First-principles data

According to HSEsol, a two-dimensional crystal of WMoS4 has an EA of 4.02 eV.

At the r2SCAN meta-GGA level, the (010) surface of ferroelectric NaNO2 (d_slab = 5.5 Å) shows an EA of 3.71 eV.

According to DFT (PBEsol), the (100) surface of CdZnF4 (space group Cmmm) (d_slab = 13.9 Å) has an EA of 5.91 eV.

At the DFT (PBEsol) level, the (110) surface of 3C-SiC (space group F-43m) (4.6 Å film, hydrogen-capped) shows an EA of 2.68 eV.

According to r2SCAN meta-GGA, a two-dimensional crystal of WSeTe (space group P6_3mc) (2-layer slab) (remark: doubtful) has an EA of 4.68 eV.

As measured, AlN (P63mc) has an electron affinity of 1.9 eV. According to DFT (PBEsol), the (110) surface of AlN (space group F-43m) (d_slab = 4.6 Å) has an EA of 3.61 eV.

At the DFT (PBE) level, the (100) surface of GaPO4 (space group I-4) (d_slab = 10.0 Å) shows an EA of 5.30 eV.

According to DFT-LDA, the (111) surface of antifluorite K2S (d_slab = 12.5 Å) has an EA of 1.33 eV.

According to DFT-LDA, the (11-20) surface of BeSnAs2 (space group R3m) (7.9 Å film) has an EA of 4.81 eV.

According to rev-vdW-DF2, the (110) surface of ScAlN2 (space group P4/mmm) (d_slab = 4.3 Å) has an EA of 2.86 eV.

According to HSE06 hybrid DFT, the (001) surface of hydrophilite (CaCl2) (d_slab = 6.2 Å) has an EA of 1.53 eV.

At the DFT (PBEsol) level, the (11-20) surface of CuPt-ordered In2AsSb (d_slab = 8.9 Å) shows an EA of 4.02 eV.

At the r2SCAN+rVV10 level, a two-dimensional crystal of ZrPtSe2Te2 (space group Pm) (1 ML) (remark: doubtful) shows an EA of 4.75 eV.

At the WC level, a two-dimensional crystal of GaTe shows an EA of 3.63 eV.

In the lab, HfO2 (phase not stated) shows an electron affinity of 2.7 eV. According to rSCAN, the (010) surface of ferroelectric orthorhombic HfO2 (d_slab = 15.2 Å) has an EA of 3.46 eV.

According to revPBE, the (11-20) surface of ferroelectric LiTaO3 (space group R3c) (10.4 Å film) has an EA of 2.90 eV.